HSE06 predicts that the (010) facet of LaY₂Ni₄Zn₂ (space group C2/m) (4.1 Å film) has a WF of 2.63 eV.
PBEsol predicts that the (110) facet of W₂MoGe₃Si₃ (space group I4mm) (4.6 Å film) has a WF of 4.57 eV.
PBEsol gives a film, in (100) orientation, of InSnBi (about 9 Å thick) a WF of 3.99 eV.
PBEsol predicts that the (110) surface of Ru5Pt4 (space group I4/mmm) (11.5 Å film) has a WF of 5.33 eV.
MVS gives the (110) facet of CaAlSi (space group I4₁md) (13.4 Å film) a WF of 3.74 eV.
r²SCAN predicts that the (0001) facet of La2O3-type uranium sesquinitride (11.3 Å film) has a WF of 4.08 eV.
GAM gives the (11-20) surface of Ni2AgAl3 (space group P3m1) (4.2 Å film) a WF of 4.31 eV.
r2SCAN+SOC gives the (11-20) facet of Zr₂GaC (space group R3m) (8.2 Å film) a WF of 2.75 eV.